First-principles data

Crystal & Case & Method & Remark & per-atom permeation barrier relative to gaseous H$_{2}$ [eV] & Energy barrier to diffusion E$_{diff}$ [eV] \\
\hline
added hydrogen atom in amorphous Ti$_{35}$Al$_{15}$N$_{50}$ & in one cell, at the highest saddle of the easiest endless path, with nearby atoms Ti 1.73, Ti 1.84, N 2.23 Å away, without zero-point energy & RPBE on rescaled r2SCAN geometries & not checked against measurements; for H in metallic glasses such barriers are mostly above the measured ones; a learned potential made the glass & 1.24 & 1.74 \\